Calculated properties

With SevenNet-0 (machine-learned potential), we obtain for the (11-20) facet of hexagonal RuIr [P-6m2, no. 187] (thickness t = 8.1 Å) a surface formation energy of 2.86 J m-2.